{"compound": "hydroxyl-covered (0001) face of alpha-Al2O3 bearing 15.3 bridged OH groups per square nanometre", "system": "surface Al atom (bonded to 5 O, and to O of the adsorbate; 0.9 Å below the adsorbate-free surface's top heavy atom) beside the adsorbed product of the step OH* + CF3COOH → O2CCF3* + H2O, adsorbed at a surface density of 0.73 × 10¹⁴ per cm²", "method": "HSE06 ΔSCF on r2SCAN+rVV10 geometries", "remark": "its lab check passed, but had no case like this; its calibration, in a metal, may not carry over; the product may have lower forms", "Al 2p3/2 core ionization energy (relative to the vacuum level of the surface with no adsorbate, calibrated using one experimental peak) [eV]": 77.68}